## outward diffusion of N at the Al-terminated Al3Ta(110) surface, the most weakly bound atom of an adsorbed layer of 4.3 N atoms/nm² (3 per cell), with the others left on the surface, from its most stable site up to 2.15 Å deep to that on the surface
RPBE on rescaled rev-vdW-DF2 geometries results
remark: not checked against measurements
overall activation energy (no ZPE): 1.00 eV

## zirconium monosilicide (ZrSi) (Cmcm, #63), C interstitial neighboring a missing Zr atom (C_{i}–v_{Zr})
RPBE results
remark: not checked against measurements
formation energy relative to the most stable C site in the extreme Zr-rich limit, where a native defect has zero formation energy: 5.68 eV
formation energy relative to the most stable C site in the extreme Si-rich limit, where a native defect has zero formation energy: 0.36 eV
E_f − E_f,min for C sites at mid-range chemical potentials: 2.17 eV